RPBE//rev-vdW-DF2 predicts that the Si-terminated hexagonal MoSi<sub>2</sub>(10-11) surface with a layer of adsorbed Cl atoms (1.07 nm² cell) (remark: not checked against measurements; the surface itself rearranges; may be far too high, as forms that rebuild the surface were set aside) has an average formation energy per adsorbed species at 11.2 per square nanometre, relative to Cl<sub>2</sub> in the gas phase of -1.15 eV, an average formation energy per adsorbed species at 12.2 per square nanometre, relative to Cl<sub>2</sub> in the gas phase of -1.09 eV and an average formation energy per adsorbed species at 14.1 per square nanometre, relative to Cl<sub>2</sub> in the gas phase of -0.82 eV.
rev-vdW-DF2 gives the reaction SiCl* → Cl* + Si* on Ru/Si-terminated CsCl-type RuSi(110) (remark: not checked against measurements) a surface reaction energy ΔE, each adsorbate in its own cell of 0.71 eV.
RPBE on rescaled r2SCAN geometries predicts that a free-standing (111) nanofilm (thickness 3.01 nm) of RuAl in Pm-3m, cubic (35 atomic layers, both faces Al-terminated) (remark: this method missed its lab check on elements' work functions) has a Φ of 4.39 eV.
r2SCAN+rVV10//rev-vdW-DF2 gives the reaction Ir(EtCp)(chd)* + O* → Ir(cyclo[C(CHCH3)CHCHCHCH])(chd)* + OH* on Ir(111) (chd: 1,3-cyclohexadiene) (remark: the same calculation in rev-vdW-DF2 missed its lab check) an activation barrier from reactants adsorbed at infinite separation of 1.56 eV.
r2SCAN on HSE06 geometries predicts that N incorporated on the O sublattice (N<sub>O</sub>) in rutile SnO<sub>2</sub> in P4<sub>2</sub>/mnm, tetragonal (charge +3, spin 1, about C1 symmetry, nucleus: O with 3 Sn at 2.05 to 2.09 Å, 2.55 Å from the atom with the most spin) (remark: this charge is never the stable one) has an electric quadrupole interaction constant eQV_zz/h of O-17 of 6.10 MHz and a net unpaired spin inside the atomic Voronoi polyhedron of 0.061 electrons.
r2SCAN with HSE06 band edges predicts that Al in an interstitial position (Al<sub>i</sub>) in α-TeO<sub>2</sub> in P4<sub>1</sub>2<sub>1</sub>2, tetragonal (remark: a lower state may be missing; the host's gap may be too narrow; the carriers probably lie mostly on the host's atoms) has a (+/3+) CTL above the VBM of 2.25 eV and a (+/3+) CTL below the CBM of 1.91 eV.
DFT-PBEsol gives the [1-11]-oriented step edge on the (110) face of Ta in Im-3m, cubic (unreconstructed, one layer high) (remark: not checked against measurements; not resolved from the numerical error) a step-step repulsion strength A (energy per length A/w² at step spacing w) of 440 meV Å.
r2SCAN+rVV10 gives Ba<sub>3</sub>Hf<sub>2</sub>O<sub>7</sub> (Ruddlesden-Popper) ((001) film at 0% biaxial strain, space group I4/mmm, the ideal Ruddlesden-Popper cell's axes a ≤ b) (remark: not checked against measurements) a unit cell parameter a of 4.161 Å, a b-axis length of 4.161 Å, a cell parameter along the c axis of 21.738 Å, a formula unit volume V<sub>fu</sub> of 188.14 Å³ and a mean bridging-anion bond angle between neighbouring octahedra of 179.0 degrees.